First-principles data

[CCSD(T)//ωB97X-D3(BJ)] the gas-phase ion-pair formation e⁻ + InEtCl2 → InEtCl⁺ + Cl⁻ + e⁻ (remark: not checked against measurements): thermochemical reaction threshold ΔE(0 K) = 7.23 eV